Simulation summary

Task: estimate the r²SCAN result for a configurationally random alloy of Ni$_{1.5}$Ag$_{1.5}$Pt [Pm$\bar{3}$m, #221].
Answer: mean magnitude of m$_{s}$(Ni) inside atomic spheres 0.94 μB and mean magnitude of m$_{s}$(Pt) inside atomic spheres 0.18 μB